Simulation summary

FeVO4 (space group C2); r²SCAN+U; density: 4.13 g/cm³; energy above competing phases: 38 meV/atom [experiment: FeVO4 (phase not stated): density 3.65 g/cm³ (crystalline phase)]
orthorhombic LiTiOF3 (space group Pna21); DFT-r2SCAN; density: 3.32 g/cm³; energy above competing phases: 15 meV/atom; cohesive energy: 5.40 eV/atom
hexagonal Sr3RuN3 (space group P63/m); DFT-r2SCAN; density: 4.87 g/cm³; energy above competing phases: -24 meV/atom; cohesive energy: 4.44 eV/atom; states at Fermi level: 0.18 per eV per atom
monoclinic NaSrTiOsO6 (space group C2/m); r²SCAN+U; density: 6.33 g/cm³; energy above competing phases: 6 meV/atom; states at Fermi level: 0.05 per eV per atom